the gas-phase DEA pathway from Cr(CO)4(PF3) to the fragment anion PF3⁻ and its neutral counterpart Cr(CO)4 was studied in r2SCAN-D4//ωB97X-D3(BJ) (remark: not checked against measurements), where its minimum energy thermochemically required for the reaction at 0 K equals 1.82 eV.